Simulation summary

With r²SCAN, we obtain for K<sub>2</sub>Si<sub>4</sub>O<sub>9</sub> (potassium tetrasilicate) (No. 176) a bulk modulus of 101 GPa.
With HSE06, we obtain for BaLaH<sub>3</sub>O (No. 11) a computed band gap of 3.77 eV.